Simulation summary

At the rev-vdW-DF2//r²SCAN+rVV10 level, 4H-SiC(11-20) with 0.9 O per nm² adsorbed onto the initially bare surface (surface unit cell of 1.07 nm²) (remark: a rebuilt layer, which a real surface needn't reach; r2SCAN+rVV10 missed its lab check on level shifts; this coverage is unstable against its neighbours, or a lower structure was missed) shows a ΔV_vac relative to the unmodified surface, referenced to the bulk-like potential in the slab interior of -0.08 eV.
According to HSE06-D3(BJ) on r²SCAN+rVV10 geometries, a bilayer of MoSiGeN4 (N-Si-N-Mo-N-Ge-N from the bottom) on WSi2N4 in AbBcBbA AbBcBbA stacking (anion positions in capital letters, lowest plane first, strained to remove the lattice mismatch) (remark: not checked against measurements; sensitive to the layer spacing, which this method didn't relax) has an E_rel vs. AbBcBbA BcCaCcB stacking of 94.28 meV per unit cell.
According to r²SCAN+rVV10, one Br atom on free-standing monolayer 1H-MoS2 with O in place of one S of the upper face (where it lands from above) has an out-of-plane height above the sheet mid-plane of 3.63 Å, a QTAIM charge of Br of -0.16 e, a Br magnetic moment integrated in the PAW sphere of 0.50 μ_B, a distance d(Br–O) from the guest Br to the sheet's closest O of 2.57 Å, a maximum atomic displacement in the sheet of 0.01 Å and a total magnetization of 1 μ_B.
According to DFT (r2SCAN), R3m InGaZnO4 with 11.1% of the In atoms replaced by As (1.4×10²¹ cm⁻³) (layered Ga/Zn ordering, periodically repeated neutral impurities of Cs symmetry, r2SCAN lattice of the pure host crystal, spin-orbit coupling not included) (remark: not checked against measurements; another form is close in energy, and other methods may prefer it; one dopant per cell can't show mixed charge states) has a host-band free-carrier count per dopant of 0.00.
At the DFT (r2SCAN) level, Cl at the Au Σ11 (113) symmetric tilt GB with [1-10] tilt axis (fcc) (A = 0.71 nm² per solute) (remark: only its sign was checked against measurements) shows a Rice-Wang change in work of separation per solute atom, solute at its most stable site on either fracture surface (negative if embrittling) of -2.22 eV and a change in ideal work of separation per area, solute in its most stable free-surface site on either side of -0.50 J/m2.
According to DFT (r2SCAN), vanadium (V, which isn't a vacancy) on Al's site in rhombohedral LaAlO3 (R-3c) (net spin 0 μB at charge +2 and 1 μB at charge +1) has a mass-weighted displacement ΔQ between charge states +2 and +1 of 1.67 amu^½ Å and a largest shift in atomic position between the relaxed +2 and +1 charge states of 0.08 Å.
According to r²SCAN+rVV10, an N atom (in C9H17N2O3Zr; bonded to 2 C and Zr, and to Zr of the surface; one of 2 alike) of the adsorbed product of the step O-Zr(C5H5)(NMe2)2* + O3 → O-Zr(C5H5)(NMe2)(NMeCH2-OOOH)* (earlier: ZrCp(NMe2)3 binds at O-H and loses NMe2 as HNMe2) on ZrO2(-111) (monoclinic, hydroxylated, bridging OH at 4.5 nm⁻²) (areal coverage of 0.75 per square nanometer) (remark: the product may have lower forms) has a shortest N–C bond of 1.43 Å, a largest bond length d(N–C) of 1.47 Å, a N-Zr bond distance of 2.34 Å, a r(N_ads–Zr_surf) of 2.43 Å and a height relative to the topmost heavy atom of the surface before adsorption of 0.9 Å.
According to DFT (r2SCAN), a phosphorus–yttrium defect pair (P_Si–Y_Hf) in hafnon (hafnium orthosilicate) (q = -2) has a QTAIM charge of a single Hf atom 4.3 Å away from the defect centre of 2.68 e, a QTAIM charge of a single O atom 4.4 Å away from the defect centre of -1.51 e, a QTAIM charge of a single O atom 4.5 Å away from the defect centre of -1.51 e and a QTAIM charge of a single O atom 4.6 Å away from the defect centre of -1.45 e.
At the HISS level, tungsten replacing aluminum (W_Al) in sapphire (aluminum oxide) (net spin moment: 3 μB for charge 0, 2 μB for charge -1) (remark: a lower state was found) shows a mass-weighted displacement ΔQ between charge states 0 and -1 of 1.94 amu^½ Å and a largest shift in atomic position between the relaxed 0 and -1 charge states of 0.13 Å.
According to r²SCAN+rVV10 on rescaled r²SCAN geometries, interstitial C in V2N (P-31m) (under 1 bar each of CH4 and H2, if no compound forms) (remark: not checked against measurements; the lowest interstitial has a host atom off its site, which may take a high barrier to reach; in the undisturbed crystal it would dissolve less, bind to vacancies more strongly and perhaps move faster; beyond the dilute limit, so only a formal value) has a base-10 logarithm of the solid solubility of carbon at 400 °C in atoms per matrix atom of -0.4 and a base-10 logarithm of the solid solubility of carbon at 800 °C in atoms per matrix atom of 2.0.
At the hybrid DFT (HSE06) level, interstitial Mn inside the layer in free-standing monolayer 2H-MoSe2 (remark: the same atoms are lower as another defect; such sites, shapes and spins missed their lab check) shows a dNN(Mn–Mo), q = +1 of 2.31 Å, an atomic charge of Mn by Bader partitioning, total charge +1 of 0.66 e, a spin magnetic moment per supercell, charge state 0 of 3 μ_B, a dNN(Mn–Mo), q = 0 of 2.31 Å, an atomic charge of Mn by Bader partitioning, total charge 0 of 0.67 e and a dNN(Mn–Se), q = -1 of 2.33 Å.
According to PBEsol (partly with r²SCAN force constants) + T-matrix and Boltzmann transport, lanthanum replacing boron (La_B) in boron nitride (F-43m, no. 216) (defects of charge +2 at 1 × 10²⁰ cm⁻³, no scattering by free electrons or holes) (remark: the same calculation in r2SCAN missed its lab check on dopants that give free carriers; from a small supercell, whose images affect the defect strongly) has a mean inverse phonon lifetime at 3 THz from the defect mass difference alone of 4.3 ns⁻¹, a mean inverse phonon lifetime at 4 THz from the defect mass difference alone of 26 ns⁻¹, a mean inverse phonon lifetime at 6 THz from the defect mass difference alone of 1000 ns⁻¹, a mean inverse phonon lifetime at 8 THz from the defect mass difference alone of 170 ns⁻¹, a mean inverse phonon lifetime at 12 THz from the defect mass difference alone of 60 ns⁻¹ and a mean inverse phonon lifetime at 16 THz from the defect mass difference alone of 59 ns⁻¹.
According to CCSD(T)//ωB97X-D3(BJ), gaseous AsCl2(OiPr) (name: dichloro(isopropoxy)arsine) (remark: not checked against measurements; the ion is at best metastable) has an adiabatic ionisation energy of 9.76 eV.
At the collision-limit rate theory on PBE0-D3(BJ)//ωB97X-D3(BJ) level, the gas-phase proton-transfer reaction CuCl + CH3CH2OH → Cu(CH3CH2O) + HCl (remark: the same calculation in ωB97M-V missed its lab check on rates; no saddle was found, and the real rate may be far lower; the pair may be trapped as a complex) shows a log10 of the upper-bound bimolecular rate constant in cm³/(molecule·s) at 100 °C (high-pressure limit) of -26.9, a log10 of the upper-bound bimolecular rate constant in cm³/(molecule·s) at 200 °C (high-pressure limit) of -23.2, a log10 of the upper-bound bimolecular rate constant in cm³/(molecule·s) at 300 °C (high-pressure limit) of -20.7 and a log10 of the upper-bound bimolecular rate constant in cm³/(molecule·s) at 400 °C (high-pressure limit) of -19.0.
According to ωB97M-V/SMD//B3LYP-D4, the cleavage of the Al–O bond by H2SO4 in water for the Al(OH)2(H2O)-OAl(OH)2(H2O) cluster model of Al2O3 (pathway with the new ligand coordinating to the metal first, 3 additional explicit waters, preformed etchant complex at 1 mol/L) (remark: this method missed its lab check; includes the metal's uptake of water; the metal may hold too few waters; forms with a further bridge, which can be much lower, were left out) has a ΔEel(separated reactants → reactant complex) of -175.3 kJ/mol, a ΔEel(separated reactants → TS1, Al–O formation + H transfer) of -158.9 kJ/mol and an Eel(product complex) − Eel(separated reactants) of -178.8 kJ/mol.
According to optB86b-vdW on r²SCAN geometries, interstitial Zn in CoSi2 (Fm-3m) (remark: not checked against measurements; it pushes an atom of Co off its site) has a solution energy of Zn relative to bulk Zn of 1.63 eV.
At the HSE06-D3(BJ)//r²SCAN+rVV10 level, the etch step (*N)2(*NH)SiF + H2O(g) → (*N)(*NH)SiF(OH) + *NH (H2O breaking the Si-N back bond (to *N)) on β-Si3N4(0001) with F and NH coverages of 6.0 and 6.0 nm⁻² (1.50 nm² supercell) (remark: not checked against measurements) shows an initial-state adsorption energy Ead (negative for binding) of -0.39 eV, a relative energy of the product (separated reactants = 0) of 0.78 eV and a net energy change from non-interacting reactants to product at the preferred site among those tested of 0.16 eV.
According to DFT (r2SCAN), a free-standing 0.84 nm diameter [001] nanowire of ZrSi2 (Cmcm) (12 atoms per repeat, as Zr4Si8) has a broken-bond fraction of the ideal bulk-truncated structure (bulk bonds ≤ 3.27 Å) of 31 % and a share of atoms with fewer nearest neighbours than in the bulk (ideal cut) of 92 %.
According to DFT (r2SCAN), an O atom (bonded to 2 In and 1 Ga; 3.35 Å from the defect) at an O vacancy (charge 0; the missing O was bonded to 3 In and 1 Ga; nearest metals In at 1.7 Å, In at 2.0 Å, Ga at 2.4 Å, In at 2.7 Å and In at 3.6 Å) in amorphous oxide of In and Ga in the atomic ratio 3:1 (remark: not checked against measurements; a learned potential made the glass; with the core hole its sign may differ) has an initial-state O 1s core-level binding energy shift relative to the O average in the defect-free film of -0.25 eV and an initial-state ΔBE(O 1s) vs. the same atom without the defect of -0.08 eV.
According to HSE06 on r²SCAN geometries, a Zn atom (with a share of the trapped electrons; neighbours O at 1.97, 1.99 and 2.05 Å; nearest metal Ga at 2.34 Å; 2.59 Å from the defect) at interstitial H (charge -1; as a hydroxyl; nearest metals Zn at 2.5 Å, Zn at 2.6 Å, Zn at 3.0 Å, Ga at 3.0 Å and Zn at 3.2 Å) in amorphous oxide of Ga and Zn in the atomic ratio 1:1 (remark: such values missed their lab check; a learned potential made the glass; metals trap two of the electrons) has a ⁶⁷Zn NMR quadrupolar coupling parameter C_Q of -29.4 MHz and an electric field gradient asymmetry parameter of 0.37.
According to optB86b-vdW on r²SCAN geometries, magnesium diffusing by the vacancy mechanism in rhodium silicide (Pnma, no. 62) (Si-site species + V_Si pair, cell setting with b < a < c) (remark: not checked against measurements; activation energies built on it missed their lab check) has an Em along [010] of 0.98 eV, an Em (3D), upper bound of 1.86 eV and a highest saddle-point energy for solute jumps, relative to the most stable solute–vacancy pair of 0.43 eV.
According to HSE06 (relaxed in HSE06), oxygen vacancy in amorphous indium–silicon oxide (In:Si atomic ratio 14:1) (EF − E_CBM = 0, Δμ = 0 with respect to ½O2) (remark: a learned potential made the glass; not checked against measurements; some of its traps are shallow in r2SCAN, and may ionise in a larger cell) has a SD of E_form over sites (charge state 0) of 0.66 eV.
At the ωB97M-V//r²SCAN+rVV10 level, InMe3 adsorbed on GaN(0001), with H on three in four of the top Ga atoms (molecular adsorbate, areal density 0.95 nm⁻²) (remark: not checked against measurements; the slab has an unscreened polarization field; at best metastable, as a reacted form is lower in r2SCAN+rVV10; a bond of the surface opens) shows an electronic adsorption energy ΔE_ads, exothermic negative of -1.43 eV.
According to DFT (r2SCAN), osmium hopping between interstitial positions in dinickel silicide (Pnma, no. 62) (short axis b, intermediate axis a, long axis c) has a Bader charge of Os in the lowest-energy configuration of -0.84 e, a magnetic moment of Os in the lowest-energy state of 0 μ_B, a relaxation volume in the lowest-energy state of 22.0 Å^3, a d_min(Os-Si) in the lowest-energy configuration of 2.39 Å and a d_min(Os-Ni) in the lowest-energy configuration of 2.64 Å.
At the DFT (r2SCAN) level, a Zn atom (bonded to 4 O; 2.75 Å from the defect) (the higher in coupling of 2 such) at interstitial H (charge -1; as a hydroxyl; nearest metals Zn at 2.4 Å, Zn at 2.4 Å, Zn at 2.7 Å, Zn at 2.8 Å and Zn at 2.9 Å) in amorphous oxide of In and Zn in the atomic ratio 1:3 (remark: such values missed their lab check; a learned potential made the glass; it may ionize in a larger cell; metals trap two of the electrons, and in HSE06 such forms are almost never as stable as charge +1; includes a lasting rearrangement of the glass) shows a ⁶⁷Zn NMR quadrupolar coupling parameter C_Q of 29.8 MHz and an electric field gradient asymmetry parameter of 0.79.
According to PBE0-D3(BJ)/SMD//B3LYP-D4, Si–Si bond oxidation by H2O2 in the presence of HF in water (SiF3-SiH3 cluster model of Si) (3 extra waters included explicitly, relative to the preassociated etchant at 1 M, multistep oxidation path) (remark: this method missed its lab check; the change with temperature is unreliable) has a log10 k (Eyring, per bond, k in s⁻¹, 80 °C, 1 M preassociated etchant) of 3.9.
At the r²SCAN on HSE06 geometries level, La on Hf's site next to Ta on Hf's site in monoclinic HfO2 (P21/c) (charge -1, spin 1/2, about C1 symmetry, nucleus: O with 1 Ta at 2.04 Å and 2 Hf at 2.08 to 2.13 Å, 2.04 Å from the atom with the most spin) (remark: in a test radical the isotropic part was over 25% off the all-electron value) shows a ¹⁷O Fermi contact term of -0.28 MHz and an anisotropic ¹⁷O hyperfine coupling constant b (A∥ = a + 2b) of -3.13 MHz.
According to optB86b-vdW on r²SCAN geometries, platinum in an interstitial position (Pt_i) in titanium disilicide (Cmcm, no. 63) (remark: not checked against measurements) has a solution energy of Pt relative to bulk Pt of 1.32 eV.
At the ωB97M-V//r²SCAN+rVV10 level, the reaction Cu(OCH3)* → Cu vacancy + Cu(OCH3)(g) at a top Cu atom (originally bonded to 3 Cl) on CuCl (110) surface (surface unit cell of 1.60 nm²) (remark: not checked against measurements; the whole slab distorted, so it may not be the real surface) shows an E_des of the etch product of 3.16 eV.
At the DFT (r2SCAN) level, As on Ga's site next to B on Ga's site in zinc-blende GaAs (F-43m) (charge 0, Cs symmetry, atom: the defect's B, with 4 As as neighbours) shows an Einstein frequency along the stiffest axis (all other atoms fixed) of 505 cm⁻¹, a middle principal Einstein frequency of the atom with the rest of the lattice held fixed of 484 cm⁻¹ and an Einstein-oscillator wavenumber ν̃_E for one atom vibrating along its axis of smallest force constant in an otherwise rigid lattice of 464 cm⁻¹.
At the TASK on r²SCAN geometries level, Ta-doped MgZnO2 (Pmc2₁), 6.25% Ta_Mg, 1.3×10²¹ cm⁻³ (ordered alloy, periodic array of neutral dopants, at the undoped r2SCAN lattice, site symmetry 1, no spin-orbit coupling) (remark: not checked against measurements; another form is close in energy, and other methods may prefer it) shows a rigid-band Fermi level above the CBM of the pristine host at the same electron density of 1.021 eV and a rigid-band density of states at the Fermi level of the undoped host at the same electron concentration of 2.3e+21 per eV per cm³.
According to PBE0-D3(BJ)/SMD//B3LYP-D4, the aqueous cleavage of the Zn-O bond of Zn(OH)(H2O)2-OZn(OH)(H2O)2 (a cluster model of an oxide of In, Ga, Zn or Sn, such as IGZO or ITO) by two HF (3 further explicit waters, etchant at 1 mol/L, its parts already together, a path on which the metal first binds the new group) (remark: this method missed its lab check; the metal has fewer neighbors than in many solids, so may react far more easily than its film; the metal may hold too few waters; ωB97M-V's barriers on metals are below measured ones; forms with a further bridge, which can be much lower, were left out) has a Gibbs free energy of activation ΔG‡ at 25 °C for the greatest climb from the reactants or any previously reached minimum of 43.6 kJ/mol and a log10 k (Eyring, per bond, k in s⁻¹, 25 °C, 1 M preassociated etchant) of 5.1.